{"compound": "Pt2AlAuF12", "space_group": "P-1", "method": "r2SCAN", "density [g/cm³]": 6.657, "mean distance to the nearest neighbour [Å]": 1.899, "lattice constant a [Å]": 4.872, "lattice constant b [Å]": 5.282, "lattice constant c [Å]": 9.536, "mean distance from the Au site to its 6 nearest neighbours [Å]": 2.334}
{"compound": "Mo2SSe2Te", "space_group": "P3m1", "system": "biaxial ε∥ = +0.8%, (0001) plane", "method": "LDA", "volume [Å³ per atom]": 20.0}